DFT results

We ran r2SCAN on the Σ19 (331)[1-10] symmetric tilt grain boundary in fcc Cu and found that its smallest distance between two Cu atoms is 2.39 angstrom.